DFT-r2SCAN gives monoclinic ordered Sr2CuW0.2Mo0.8O6 (space group C2/m, monoclinic) a b-axis hole mass mh,b of 0.69 m_e, a hole effective mass along a of 7.1 m_e and an out-of-plane hole effective mass (⊥ ab) of 8.4 m_e.
DFT-r2SCAN gives triclinic Li6Ac2O5(O2) (space group P-1, triclinic) a hole mass mh at 13 degrees from [111] of 0.79 m_e, a hole mass mh at 15 degrees from [1−11] of 3.9 m_e and a mh* (25° from a*) of 15 m_e.
DFT-r2SCAN gives TiFe3Si2 (space group P-3m1) an in-plane (ab) hole effective mass of 0.31 m_e and a hole effective mass along the c axis of 0.43 m_e.
r2SCAN+rVV10 gives monoclinic Cs2MnP2Se6 (space group P21/c, monoclinic) a hole effective mass at 16° from the a axis of 4.0 m_e, a b-axis hole mass mh,b of 6.7 m_e and a hole eff. mass (16° from ab-plane normal) of 20 m_e.
DFT-r2SCAN predicts that monoclinic KEu(SeO3)2 (space group C2/c, monoclinic) has a hole effective mass at 17° from the a axis of 2.7 m_e, a hole eff. mass (17° from ab-plane normal) of 10 m_e and a b-axis hole mass mh,b of 19 m_e.
DFT-r2SCAN predicts that orthorhombic TlAgF5 (space group Immm, orthorhombic) has a hole effective mass along the c axis of 1.6 m_e, a b-axis hole mass mh,b of 7.6 m_e and a hole effective mass along a of 8.3 m_e.
r2SCAN+rVV10 predicts that triclinic C8H20N14Ni (space group P-1, triclinic) has a hole effective mass along [111] of 1.9 m_e and a hole mass mh at 12 degrees from [10−1] of 22 m_e.
r2SCAN+rVV10 gives triclinic C26H38CuN4O8 (space group P1, triclinic) a hole mass mh at 2° off the b-axis of 41 m_e.